Computed values

DFT-r2SCAN gives Al5W (10-10) in P6_322 (WAl3 termination above WAl3) a work function of 4.16 eV.
DFT-HSE06 predicts that a Sc(i) center in Sc2BaTe4 in Pnma (remark: further charges may be stable) has a transition level above valence band (+3/+2) of 0.36 eV, a transition level below conduction band (+3/+2) of 0.68 eV, a transition level above valence band (+2/+1) of 1.00 eV and a transition level below conduction band (+2/+1) of 0.04 eV.
r2SCAN with HSE06 band edges predicts that a Cl(O) center in La4SiO8 in Pnma (Wyckoff position 8d at (0.0, 0.51, 0.26), chemical potential limit that minimizes the defect formation energy) has a formation energy with Fermi level at valence band top (charge +1) of -1.82 eV.
DFT-HSE06 gives Y on Hf's site next to Y on Hf's site in HfSiO4 in I41/amd (remark: shallow levels aren't counted) a highest stable charge of 0 e and a lowest stable charge of -2 e.
DFT-r2SCAN gives κ-Mo4Zr9O3 (0001) (MoO3 termination above 3 Zr and, on the other side, 3 Zr termination above Zr3Mo3) a mean surface energy of 2.33 J/m² and a mean tensile surface stress averaged over directions of 1.1 N/m.
r2SCAN on a learned potential's paths predicts that F migration by the vacancy mechanism in rhombohedral YOF in R-3m (charge: -1, path: the easiest that leads in all three directions) has a migration barrier in all three directions of 1.97 eV.
r2SCAN+rVV10 with HSE06 band edges gives a Ga(i) center in GaIn2F5 in C2/c a zero phonon line (hole capture at charge 0) of 1.96 eV, a relaxation energy (hole capture at charge 0) of 0.71 eV, a mean phonon energy (hole capture at charge 0) of 18 meV, a classical barrier to nonradiative capture (hole capture at charge 0) of 0.55 eV, an emission peak if radiative (hole capture at charge 0) of 1.25 eV and an emission width at 300 K (hole capture at charge 0) of 0.46 eV.
r2SCAN+rVV10 with HSE06 band edges predicts that O vacancy in C16H15NO3S2 in P-1 (site 2i at 0.31 0.59 0.28) has a zero phonon line (hole capture at charge -1) of 2.87 eV, a relaxation energy (hole capture at charge -1) of 1.26 eV, a mean phonon energy (hole capture at charge -1) of 41 meV, a lower bound on the Huang Rhys factor (hole capture at charge -1) of 30.5, a classical barrier to nonradiative capture (hole capture at charge -1) of 0.52 eV and an emission peak if radiative (hole capture at charge -1) of 1.61 eV.
DFT-HSE06 predicts that a Si(Y)-Va(O) pair in bixbyite Y2O3 has a net spin moment (charge +3) of 0 μB, a net spin moment (charge +2) of 1 μB, a net spin moment (charge +1) of 0 μB, a net spin moment (charge -1) of 0 μB and a net spin moment (charge -3) of 0 μB.
r2SCAN with HSE06 band edges gives a Ti(V) center in RbVO8P2 in P2_1/c (in the growth environment that most promotes this defect) a formation energy with Fermi level at valence band top (charge +1) of 1.09 eV, a formation energy with Fermi level at valence band top (charge 0) of 2.14 eV and a formation energy with Fermi level at valence band top (charge -1) of 3.77 eV.
DFT-r2SCAN predicts that CuSc3O (101) in P4/mbm (Sc termination above ScCuO) has a surface energy of 1.50 J/m².
DFT-HSE06 gives a Be(Ga)-Va(Ga) pair in CuAu-I ordered GaInAs2 (ordered alloy phase) (remark: Be_Ga–v_Ga(0) can rearrange into a lower defect; the host may rearrange around Be_Ga–v_Ga(0); Be_Ga–v_Ga can rearrange into a lower defect; shallow levels aren't counted) a highest stable charge of 0 e.
DFT-HSE06 gives a random alloy of SrGa1.5Al2.5O7 in C2/c a theoretical band gap of 5.02 eV.
DFT-r2SCAN predicts that ZrCu2Sr2Se5 (10-1) in C2/m (Cu termination above Se, from the bulk band edges) has an ionization potential of 4.81 eV.
r2SCAN+rVV10 predicts that Te2SO7 (010) in Pmn2_1 (O termination above S (out of SO2), 2 O (out of SO2), O and 2 Te) has an outer atoms move out from slab middle (O) of -0.15 Å.
DFT-HSE06 predicts that the (010) surface of C12H8Ag2FeN8 in C2/c (ending in half a plane of H over 2 C, 2 N, half a plane of H and 2 C, from the bulk band edges) has an ionization potential of 5.80 eV.
DFT-HSE06 predicts that a Ta(i) center in hexagonal BN has a transition level above valence band (+2/+1) of 1.98 eV, a transition level below conduction band (+2/+1) of 3.54 eV, a transition level below conduction band (+1/0) of 2.54 eV, a transition level above valence band (0/-1) of 4.65 eV and a transition level below conduction band (0/-1) of 0.87 eV.
r2SCAN with HSE06 band edges gives a C(O) center in benitoite-type MgKP3O9 (Wyckoff 12l, x/a = 0.07, y/b = 0.41, z/c = 0.12) a transition level above valence band (0/-1) of 3.17 eV, a transition level below conduction band (0/-1) of 3.85 eV, a transition level above valence band (-1/-2) of 4.03 eV and a transition level below conduction band (-1/-2) of 2.98 eV.
r2SCAN+rVV10 gives the (100) surface of Sn2(BF4)F3 in Pnma (ending in 2 F over SnB, F, 2 F, F and F) a surface energy of 0.19 J/m².
r2SCAN with HSE06 band edges predicts that an Al(Si) center in Al4SiC4 in P6_3mc has a unpaired electrons (charge 0) of 1 and a unpaired electrons (charge -1) of 0.00.
r2SCAN with HSE06 band edges gives a Mg(Ba) center in Ba2MgB2O6 in R-3m a transition level above valence band (+1/0) of 0.88 eV, a transition level below conduction band (+1/0) of 5.73 eV, a transition level above valence band (0/-1) of 4.72 eV, a transition level below conduction band (0/-1) of 1.89 eV, a transition level above valence band (-1/-2) of 5.55 eV and a transition level below conduction band (-1/-2) of 1.06 eV.
r2SCAN+rVV10 predicts that Sn2Se3S in R-3m has an energy of formation of -0.45 eV per atom.
DFT-r2SCAN predicts that Pt3PdY4 (100) in Pm (YPt termination above YPt, Y and Pt) has a work function of 3.21 eV.
r2SCAN with HSE06 band edges gives a Mg(In) center in HfInCuS4 in Imma (in the growth environment that most promotes this defect) a formation energy with Fermi level at valence band top (charge 0) of 0.77 eV and a formation energy with Fermi level at valence band top (charge -1) of 0.79 eV.